Calculated properties

We ran LDA on anatase TiO2 with 1 Mg for Ti and 1 O vacancy in 16 formula units (lowest arrangement found, stress-free, space group Pm, the ideal anatase cell's axes a ≤ b, single domain at 0 K and fixed strain) (remark: the same calculation in r2SCAN+rVV10 missed its lab check; the cell is polar, so this may be a frozen ferroelectric's response) and found that its permittivity between fields of ±1 MV/cm (along b) is 47.5, its polarization induced by 1 MV/cm (along b, in the stiffer sense) is 4.10 μC/cm², its energy density stored at 1 MV/cm (along b, in the stiffer sense) is 2.04 J/cm³, its polarization induced by 1 MV/cm (along b, in the softer sense) is 4.13 μC/cm² and its energy density stored at 1 MV/cm (along b, in the softer sense) is 2.06 J/cm³.

We ran HSE06 on r2SCAN geometries on an O atom (bonded to 1 Ga and 2 Zn at 1.89 to 2.02 Å) in amorphous In-Ga-Zn-O (In:Ga:Zn = 2:1:3) (sample 1, generated by quenching, no defect introduced) (remark: such values missed their lab check; a learned potential made the glass; the sign means little, as η is near 1) and found that its quadrupole coupling C_Q of ¹⁷O is -2.04 MHz.